Calculated properties

Calculations on iPrOH adsorbed on α-cristobalite SiO2(101) with 4.9 Si-CH3 per nm² (0.61 intact molecules per nm²) with r2SCAN+rVV10 (remark: not checked against measurements) yield a binding energy to the surface (negative if bound) of -0.45 eV.
Calculations on hexafluoroacetylacetone (enol) adsorbed on hydroxylated monoclinic HfO2(-111), with 2.3 terminal OH and 2.3 bridging OH per nm² (0.76 intact molecules per nm²) with ωB97M-V//r2SCAN+rVV10 (remark: not checked against measurements; at best metastable, as a reacted form is lower in r2SCAN+rVV10; a bond of the surface opens) yield a binding energy to the surface (negative if bound) of -1.99 eV.